First-principles data

3C-SiC [F-43m], (110) surface, 18.6 Å film, hydrogen-capped by DFT-LDA → EA 3.65 eV
MoW2SeS5, sheet by DFT (PBE) (remark: doubtful) → EA 3.71 eV
Ga₂AlSb₃(112̄0) [#156], 6.5 Å film by r2SCAN meta-GGA → EA 4.80 eV
orthorhombic magnesium germanium nitride(010), 16.6 Å film by DFT (PBEsol) → EA 3.27 eV
CdZn₂S₂Se(112̄0) [#156], 5.9 Å film by HSE06@PBE → EA 3.60 eV
zinc-blende FeN [F-43m], (110) surface, 5.9 Å film by DFT-LDA (remark: doubtful) → EA 5.39 eV
Al₅PAs₃Sb(010) [#8], 6.1 Å film by r2SCAN+D3(BJ) → EA 4.99 eV
Cd₂ZnS₃(100) [#119], 4.1 Å film by DFT (PBE) → EA 3.79 eV
Cs₄RhCuC₄(112̄0) [#164], 8.4 Å film by DFT-LDA → EA 0.94 eV
wurtzite magnesium telluride(112̄0), 13.7 Å film by r2SCAN meta-GGA → EA 2.88 eV
zinc-blende gallium phosphide(110) [#216], 7.8 Å film by DFT (PBE) → EA 4.08 eV [experimental value: electron affinity = 3.45 eV (single crystal, (110) face, cleaved surface, approximate preliminary value, photoemission)]
carbon dioxide, slab cut parallel to the (0001) plane, about 8 Å thick by DFT (PBEsol) → EA 3.93 eV